First-principles data

the gas-phase dissociation SiMe3(nBu) → SiMe3 + nBu was studied in CCSD(T)//ωB97X-D3(BJ) (remark: not checked against measurements), where its BDE(0 K) equals 3.84 eV.
Within harmonic transition-state theory on rev-vdW-DF2, the reaction Ti(CH3CH(CH3)O)2* → Ti(CH3CH(CH3)O)* + CH3CH(CH3)O* on Si/Ti-terminated C54-TiSi2(131) (axes a < b < c) (remark: this method missed its lab check on barriers) is found to have a log10(k_f/s⁻¹) at 200 °C of -3.4, a log10(k_f/s⁻¹) at 300 °C of -0.4, a log10(k_f/s⁻¹) at 400 °C of 1.7 and a log10 k_b (s⁻¹ per site, unit coverages) at 300 °C of 8.0.
Within HSE06 on r²SCAN geometries, an O atom (bonded to 3 Ga at 1.84 to 2.00 Å) in amorphous Ga2O3 (defect-free, quenched sample 7) (remark: such values missed their lab check; a learned potential made the glass) is found to have a ¹⁷O C_Q of 6.22 MHz.
Within HSE06 ΔSCF on r²SCAN+rVV10 geometries, an N atom (in C8H20N2OTa; bonded to 2 C and Ta) of the adsorbed product of the step O-Ta(NtBu)(NEt2)2* + H2O → O-Ta(NtBu)(NEt2)(OH)* + HNEt2 (earlier: Ta(NtBu)(NEt2)3 binds at O-H and loses NEt2 as HNEt2) on hydroxylated monoclinic HfO₂ (1̄11) facet with 2.3 terminal OH and 2.3 μ-OH groups per nm² (coverage = 0.76/nm2) (remark: its lab check passed, but had no case like this; the product may have lower forms) is found to have a N 1s BE (vs. E_vac of the adsorbate-free surface, one-point calibration to experiment) of 403.26 eV.